Compound	System	Method	Remark	ΔE_B(O 1s) relative to the mean E_B 3 to 5.5 Å from the metal in amorphous SiO₂ without the defect [eV]
TaN(001)/a-SiO₂/TaN(001) stack with 4.0 extra O atoms per nm²	O atom (bonded to 1 Si at 1.66 Å and 1 Ta at 1.92 Å with an angle of 141°; 2.7 Å from the defect's centre; 2.2 Å into the amorphous SiO2 from the electrode's outer plane) at interstitial N (2.0 Å into the amorphous SiO2 from the electrode's outer plane) in a stack	r²SCAN ΔSCF	atoms' shifts narrowly missed their lab check; one small model of the interface; atoms move off their sites; the shift's zero is unsure by a few tenths of an eV	-1.91